| Formula | Symmetry | System | Method | Remark | Surface formation energy [J/m²] |
|---|---|---|---|---|---|
| Bi4Rb2Se7 | P2_1/m | (10-1) slab | r²SCAN | - | 0.27 |
| AuGe3La4 | Pmm2 | (001) slab | r²SCAN | - | 0.66 |
| Zr5Ge3 | P63/mcm | (0001) surface | PBEsol | - | 1.90 |
| Ge4O9Sn | P321 | (21-31) slab | r²SCAN | perhaps lowered by a distortion | 0.64 |